DFT results

2×1-reconstructed clean Si(001) surface at −1.5% biaxial in-plane strain, reaction C (adatom) + Si (top layer) → C (top layer) + Si (adatom) (an adatom's exchange into the top layer), 2.29 nm² simulation cell | transition-state theory on rev-vdW-DF2//r2SCAN+rVV10 (remark: not checked against measurements) | log10 of the rate constant of crossing the barrier in s⁻¹ (400 °C): 6.2 | log10 of the rate constant of crossing the barrier in s⁻¹ (600 °C): 7.8 | log10 of the rate constant of crossing the barrier in s⁻¹ (800 °C): 8.8 | log10 of the rate constant of crossing the barrier in s⁻¹ (1000 °C): 9.5
clean Si(001)-2×1, with one Ge atom in the nearest like top site that isn't bonded to the site, reaction SiH2Cl2(g) → SiHCl2* + H* (dissociative adsorption) at the two atoms of one dimer (bare Si and bare Si), 2.36 nm² cell | transition-state theory on HSE06-D3(BJ)//r2SCAN+rVV10 (remark: r2SCAN+rVV10 missed its lab check on barriers) | log10 of the rate constant of crossing the barrier in s⁻¹ (from the adsorbed state, 800 °C): 10.7 | log10 of the rate constant of crossing the barrier in s⁻¹ (from the adsorbed state, 1000 °C): 10.9
β-Si3N4(0001) with 6.0 OH and 6.0 NH per nm², reaction O-H* + HfCl4 → O-HfCl3* + HCl (first ligand exchange), 1.50 nm² cell | transition-state theory on HSE06-D3(BJ)//r2SCAN+rVV10 (remark: r2SCAN+rVV10 missed its lab check on barriers; a lower path may exist; the products lie above the transition state) | log10 of the rate constant of crossing the barrier in s⁻¹ (from the adsorbed state, 400 °C): 3.4
H-terminated Si(110) (one H per surface Si atom), etch step (*Si)(*SiH)SiCl2 → the surface without it + SiCl2(g) (SiCl2 leaving; once the site has reacted with 1 HCl), lateral cell size: 1.25 nm² | transition-state theory on HSE06-D3(BJ)//r2SCAN+rVV10 with a ωB97M-V cluster correction (remark: r2SCAN+rVV10 missed its lab check on barriers) | log10 of the rate constant of crossing the barrier in s⁻¹ (25 °C): -19.1 | log10 of the rate constant of crossing the barrier in s⁻¹ (250 °C): -4.8 | log10 of the rate constant of crossing the barrier in s⁻¹ (600 °C): 2.7
Nb(110) with a terrace F coverage of 0.8 nm⁻², etch step *NbO + *F → NbOF(g) (the Nb is an adatom, and takes F from the terrace), in-plane supercell area: 1.23 nm2 | transition-state theory on RPBE//r2SCAN+rVV10 (remark: not checked against measurements; its electronic state is in doubt; the products lie above the transition state) | log10 of the rate constant of crossing the barrier in s⁻¹ (25 °C): 0.6 | log10 of the rate constant of crossing the barrier in s⁻¹ (250 °C): 5.9 | log10 of the rate constant of crossing the barrier in s⁻¹ (600 °C): 8.7
amorphous HfF4, ligand transfer F* + Si(CH3)4 → CH3* + SiF(CH3)3, which hands CH3 to a top Hf atom (originally bonded to 6 F), 1.39 nm² cell | transition-state theory on HSE06-D3(BJ)//r2SCAN+rVV10 (remark: r2SCAN+rVV10 missed its lab check on barriers; one site of one small amorphous model; the barrier may be largely the molecule's release from another site) | log10 of the rate constant of crossing the barrier in s⁻¹ (from the adsorbed state, 150 °C): -5.2 | log10 of the rate constant of crossing the barrier in s⁻¹ (from the adsorbed state, 250 °C): -2.1 | log10 of the rate constant of crossing the barrier in s⁻¹ (from the adsorbed state, 350 °C): 0.1
silanol-terminated SiO$_2$(101) in the α-cristobalite structure, α$_{OH}$ = 4.9 OH/nm² (single silanols only), reaction O-H* + VO(OiPr)3 → O-VO(OiPr)2* + iPrOH (first ligand exchange), 1.63 nm² simulation cell | transition-state theory on r2SCAN+rVV10 (remark: this method missed its lab check on barriers) | log10 of the rate constant of crossing the barrier in s⁻¹ (from the adsorbed state, 100 °C): 3.0 | log10 of the rate constant of crossing the barrier in s⁻¹ (from the adsorbed state, 200 °C): 4.9 | log10 of the rate constant of crossing the barrier in s⁻¹ (from the adsorbed state, 300 °C): 6.1 | log10 of the rate constant of crossing the barrier in s⁻¹ (from the adsorbed state, 400 °C): 7.0
TiN(100) surface, no adsorbates or surface termination groups, reaction MoO2Cl* → MoO2* + Cl* (further dissociation; following MoO2Cl2 → MoO2Cl* + Cl*; the grafted Mo is bonded to one N and one Ti of the surface), 1.16 nm² simulation cell | transition-state theory on RPBE//r2SCAN+rVV10 (remark: not checked against measurements; other bonds change too) | log10 of the rate constant of crossing the barrier in s⁻¹ (100 °C): -2.9 | log10 of the rate constant of crossing the barrier in s⁻¹ (200 °C): 0.5 | log10 of the rate constant of crossing the barrier in s⁻¹ (300 °C): 2.7 | log10 of the rate constant of crossing the barrier in s⁻¹ (400 °C): 4.2
Mo(110) with a terrace F coverage of 3.6 nm⁻², etch step *MoF4 + *F → MoF5(g) (the Mo is an adatom, and takes F from the terrace), in-plane supercell area: 1.12 nm2 | transition-state theory on r2SCAN+rVV10 (remark: not checked against measurements; a higher saddle may lie on the way; the products lie above the transition state) | log10 of the rate constant of crossing the barrier in s⁻¹ (25 °C): -3.7 | log10 of the rate constant of crossing the barrier in s⁻¹ (250 °C): 3.2 | log10 of the rate constant of crossing the barrier in s⁻¹ (600 °C): 6.9
hydroxylated monoclinic HfO$_2$(-111) with 2.3 terminal and 2.3 bridging OH/nm², reaction O-H* + O-Hf(OH)3* → (O)2Hf(OH)2* + H2O (condensation; following O-H* + HfCl4 → O-HfCl3* + HCl and then O-HfCl3* + H2O → O-HfCl2(OH)* + HCl and then O-HfCl2(OH)* + H2O → O-HfCl(OH)2* + HCl and then O-HfCl(OH)2* + H2O → O-Hf(OH)3* + HCl; the grafted Hf is bonded to two O and one OH of the surface), 1.31 nm² simulation cell | transition-state theory on rev-vdW-DF2//r2SCAN+rVV10 (remark: not checked against measurements; the products lie above the transition state) | log10 of the rate constant of crossing the barrier in s⁻¹ (100 °C): 2.8 | log10 of the rate constant of crossing the barrier in s⁻¹ (200 °C): 4.9 | log10 of the rate constant of crossing the barrier in s⁻¹ (300 °C): 6.3 | log10 of the rate constant of crossing the barrier in s⁻¹ (400 °C): 7.2
hydroxylated bixbyite In$_2$O$_3$(111) (3.4 bridging OH nm⁻²), reaction O-H* + O-GaMe2* → (O)2GaMe* + CH4 (later ligand exchange; following O-H* + GaMe3 → O-GaMe2* + CH4; the grafted Ga is bonded to one O and one OH of the surface), 1.78 nm² simulation cell | transition-state theory on HSE06-D3(BJ)//r2SCAN+rVV10 (remark: r2SCAN+rVV10 missed its lab check on barriers; a lower path may exist; may be largely strain) | log10 of the rate constant of crossing the barrier in s⁻¹ (100 °C): -7.6 | log10 of the rate constant of crossing the barrier in s⁻¹ (200 °C): -3.3 | log10 of the rate constant of crossing the barrier in s⁻¹ (300 °C): -0.5 | log10 of the rate constant of crossing the barrier in s⁻¹ (400 °C): 1.5
otherwise H-terminated Si(001)-(2×1), reaction SiH2Cl2(g) → SiH2Cl* + Cl* (dissociative adsorption; SiH2Cl goes to the As atom and Cl to the Si atom) at the two atoms of one dimer (bare Si and bare As), 2.36 nm² simulation cell | transition-state theory on r2SCAN+rVV10 (remark: this method missed its lab check on barriers; a barrierless path may exist; a lower path may exist) | log10 of the rate constant of crossing the barrier in s⁻¹ (from the adsorbed state, 800 °C): 8.8
hydroxylated β-Ga$_2$O$_3$(010) with 5.8 terminal and 5.8 bridging OH/nm², reaction O-H* + SnMe4 → O-SnMe3* + CH4 (first ligand exchange), 1.37 nm² simulation cell | transition-state theory on rev-vdW-DF2//r2SCAN+rVV10 (remark: r2SCAN+rVV10 missed its lab check on barriers) | log10 of the rate constant of crossing the barrier in s⁻¹ (from the adsorbed state, 100 °C): -4.2 | log10 of the rate constant of crossing the barrier in s⁻¹ (from the adsorbed state, 200 °C): -0.7 | log10 of the rate constant of crossing the barrier in s⁻¹ (from the adsorbed state, 300 °C): 1.6 | log10 of the rate constant of crossing the barrier in s⁻¹ (from the adsorbed state, 400 °C): 3.2
Cu(100) with a terrace F coverage of 1.0 nm⁻², etch step *CuF + *F → CuF2(g) (the Cu is an adatom, and takes F from the terrace), in-plane supercell area: 1.01 nm2 | transition-state theory on r2SCAN+rVV10 (remark: not checked against measurements; a higher saddle may lie on the way; the products lie above the transition state) | log10 of the rate constant of crossing the barrier in s⁻¹ (25 °C): 8.8 | log10 of the rate constant of crossing the barrier in s⁻¹ (250 °C): 10.6 | log10 of the rate constant of crossing the barrier in s⁻¹ (600 °C): 11.5
clean (10-10) surface of GaN, reaction Zn (adatom) + Ga (top layer) → Zn (top layer) + Ga (adatom) (an adatom's exchange into the top layer), 1.32 nm² simulation cell | transition-state theory on r2SCAN+rVV10 (remark: not checked against measurements) | log10 of the rate constant of crossing the barrier in s⁻¹ (700 °C): 6.8 | log10 of the rate constant of crossing the barrier in s⁻¹ (900 °C): 7.8 | log10 of the rate constant of crossing the barrier in s⁻¹ (1100 °C): 8.6
α-AlF3(01-12) at its fivefold site, ligand transfer F* + AlCl(CH3)2 → CH3* + AlFCl(CH3), which hands CH3 to a top Al atom (originally bonded to 5 F), 1.92 nm² cell | transition-state theory on HSE06-D3(BJ)//r2SCAN+rVV10 (remark: r2SCAN+rVV10 missed its lab check on barriers; a higher saddle may lie on the way; the products lie above the transition state; the saddle may be that of another motion) | log10 of the rate constant of crossing the barrier in s⁻¹ (from the adsorbed state, 150 °C): 2.1 | log10 of the rate constant of crossing the barrier in s⁻¹ (from the adsorbed state, 250 °C): 3.9 | log10 of the rate constant of crossing the barrier in s⁻¹ (from the adsorbed state, 350 °C): 5.0
glassy AlOF, ligand transfer F* + SiCl2(CH3)2 → Cl* + SiFCl(CH3)2, which hands Cl to a top Al atom (originally bonded to 4 F and 2 O), in-plane supercell area: 1.39 nm2 | transition-state theory on HSE06-D3(BJ)//r2SCAN+rVV10 (remark: r2SCAN+rVV10 missed its lab check on barriers; a higher saddle may lie on the way; one site of one small amorphous model; the barrier may be largely the molecule's release from another site; the starting site has a lower form) | log10 of the rate constant of crossing the barrier in s⁻¹ (from the adsorbed state, 150 °C): -3.3 | log10 of the rate constant of crossing the barrier in s⁻¹ (from the adsorbed state, 250 °C): -0.3 | log10 of the rate constant of crossing the barrier in s⁻¹ (from the adsorbed state, 350 °C): 1.7
Pt(111) with a terrace Cl coverage of 0.9 nm⁻², etch step *PtCl3 + *Cl → PtCl4(g) (the Pt is an adatom, and takes Cl from the terrace), in-plane supercell area: 1.07 nm2 | transition-state theory on rev-vdW-DF2//r2SCAN+rVV10 (remark: not checked against measurements; its electronic state is in doubt; the products lie above the transition state) | log10 of the rate constant of crossing the barrier in s⁻¹ (25 °C): 4.6 | log10 of the rate constant of crossing the barrier in s⁻¹ (250 °C): 8.1 | log10 of the rate constant of crossing the barrier in s⁻¹ (600 °C): 9.9
hydrogen-terminated Si(001)-2×1 surface, in-plane strain +3.0% (positive = tensile), reaction Sn (second layer) + Si (top layer) → Sn (top layer) + Si (second layer) (direct exchange between the top two layers; the two bonded atoms swap places directly, with no adatom or vacancy to help), 2.51 nm² simulation cell | transition-state theory on r2SCAN+rVV10 (remark: not checked against measurements) | log10 of the rate constant of crossing the barrier in s⁻¹ (400 °C): -9.7 | log10 of the rate constant of crossing the barrier in s⁻¹ (600 °C): -4.2 | log10 of the rate constant of crossing the barrier in s⁻¹ (800 °C): -0.8 | log10 of the rate constant of crossing the barrier in s⁻¹ (1000 °C): 1.6
otherwise clean Ge(001)-2×1 with in-plane strain ε∥ = −3.0%, reaction H* + H* → H2(g) (recombinative desorption) at the two atoms of one dimer (Ge-H and Ge-H), 2.41 nm² simulation cell | transition-state theory on HSE06-D3(BJ)//r2SCAN+rVV10 (remark: r2SCAN+rVV10 missed its lab check on barriers; a higher saddle may lie on the way; other bonds change too; the surface rearranged as it relaxed) | log10 of the rate constant of crossing the barrier in s⁻¹ (300 °C): -3.0 | log10 of the rate constant of crossing the barrier in s⁻¹ (400 °C): -0.5 | log10 of the rate constant of crossing the barrier in s⁻¹ (500 °C): 1.3
hydroxylated (0001) surface of α-Al$_2$O$_3$ with a bridging OH density of 15.3 nm⁻², reaction O-H* + WF6 → O-WF5* + HF (first ligand exchange), 1.37 nm² simulation cell | transition-state theory on HSE06-D3(BJ)//r2SCAN+rVV10 (remark: r2SCAN+rVV10 missed its lab check on barriers; the products lie above the transition state) | log10 of the rate constant of crossing the barrier in s⁻¹ (from an intermediate, 100 °C): 9.0 | log10 of the rate constant of crossing the barrier in s⁻¹ (from an intermediate, 200 °C): 10.0 | log10 of the rate constant of crossing the barrier in s⁻¹ (from an intermediate, 300 °C): 10.7 | log10 of the rate constant of crossing the barrier in s⁻¹ (from an intermediate, 400 °C): 11.2
2×1-reconstructed clean Si(001), reaction AsH3(g) → AsH2* + H* (dissociative adsorption; AsH2 goes to the Si atom and H to the P atom) at the two atoms of one dimer (bare Si and bare P), 2.36 nm² simulation cell | transition-state theory on r2SCAN+rVV10 (remark: this method missed its lab check on barriers; the adsorbed state is at another site) | log10 of the rate constant of crossing the barrier in s⁻¹ (from the adsorbed state, 400 °C): 6.4 | log10 of the rate constant of crossing the barrier in s⁻¹ (from the adsorbed state, 600 °C): 7.9 | log10 of the rate constant of crossing the barrier in s⁻¹ (from the adsorbed state, 800 °C): 8.8 | log10 of the rate constant of crossing the barrier in s⁻¹ (from the adsorbed state, 1000 °C): 9.5